First-principles data

With DFT (r2SCAN), we obtain for hexagonal Y6In2Al in P-62m a principal component of the electric field gradient at the indium site of 17.1 ×10²¹ V/m², an EFG asymmetry (In) of 0.00, a magnitude of CQ(In) of 320 MHz, a frequency of the uppermost In NQR line of 53.3 MHz, a principal component of the electric field gradient at the aluminum site of 0.54 ×10²¹ V/m² and an EFG asymmetry (Al) of 0.00.

With DFT (r2SCAN), we obtain for hexagonal Zr9Mo4Ru in P63/mmc a principal component of the electric field gradient at the ruthenium site of 10.3 ×10²¹ V/m², an EFG asymmetry (Ru) of 0.00, a magnitude of CQ(Ru) of 114 MHz and a frequency of the uppermost Ru NQR line of 34.2 MHz.

Calculations on orthorhombic TaFeNiIr in Pmmm with DFT (r2SCAN) yield a N(EF) with SOC of 0.38 per eV per atom and a binding energy per atom relative to free atoms (SOC included) of 6.15 eV atom⁻¹.

With r2SCAN+rVV10, we obtain for triclinic C6H20N4Si in P-1 a mean atoms-in-molecules (AIM) basin volume for N of 12.8 Å3, a mean atoms-in-molecules (AIM) basin volume for H of 6.8 Å3, a mean atoms-in-molecules (AIM) basin volume for Si of 3.8 Å3 and a mean atoms-in-molecules (AIM) basin volume for C of 10.6 Å3.

Calculations on tetragonal Ti2CrPt9 in P4/mmm with DFT (r2SCAN) yield a shear modulus μ of 108 GPa, an E of 283 GPa, a transverse contraction ratio of 0.31, a theoretical density of 17.6 g/cm³, a bulk modulus of 248 GPa and a universal elastic anisotropy (AU) of 0.28.

Calculations on triclinic Ni2CoV3(PO4)6 in P1 with r2SCAN+U yield a first-order pressure coefficient of the electronic gap of 0.4 meV/GPa, a computed dE_g/d ln V of -0.06 eV, a logarithmic derivative of the magnetic moment with respect to volume of 0.15 and a bulk modulus of 144 GPa.

With r2SCAN+rVV10, we obtain for BaLaTe2 in P63/mmc a mean atomic volume of 37.7 Å³ per atom.

Calculations on trigonal CrSnTaO6 in P-31c with r2SCAN+U yield a logarithmic derivative of the magnetic moment with respect to volume of 0.23 and a bulk modulus of 192 GPa.